Task: estimate the GGA-PBEsol result for a periodically ordered alloy containing 1 Ga_Si per 16 Si lattice sites in silicon [Fd3̄m, cubic] (neutral Si15Ga cell of symmetry F-43m, in shear on (111) along [11-2], other stresses relaxed).
Answer: shear component of the Cauchy stress at an imposed shear strain of 21% 5.78 GPa, shear component of the Cauchy stress at an imposed shear strain of 24.5% 5.97 GPa, shear component of the Cauchy stress at an imposed shear strain of 28% 6.13 GPa, shear component of the Cauchy stress at an imposed shear strain of 31.5% 6.03 GPa and shear component of the Cauchy stress at an imposed shear strain of 35% 5.66 GPa

Q: What does RPBE give for aluminum nitride [P6₃mc, hexagonal] (wurtzite structure, in shear on (0001) along [1-100], other stresses relaxed)?
A: The shear component of the Cauchy stress at an imposed shear strain of 1.4% is 1.54 GPa, the shear component of the Cauchy stress at an imposed shear strain of 3.5% is 3.83 GPa, the shear component of the Cauchy stress at an imposed shear strain of 7% is 7.48 GPa, the shear component of the Cauchy stress at an imposed shear strain of 10.5% is 10.8 GPa, the shear component of the Cauchy stress at an imposed shear strain of 14% is 13.6 GPa and the shear component of the Cauchy stress at an imposed shear strain of 17.5% is 15.9 GPa.